According to rev-vdW-DF2, the band of the torsion of OH bonded to Si (one mode per cell) at the reacting site before the step O-H* + SiMe3(NC4H8) → O-SiMe2(NC4H8)* + CH4 on amorphous SiO₂ surface carrying 4.1 × 10¹⁴ OH/cm² (1.5 nm² supercell) (remark: not checked against measurements; one small patch, and a learned potential made the glass; less sure, as it couples to atoms that were held) has an infrared intensity per cell for polarization perpendicular to the surface of 5.2 km/mol.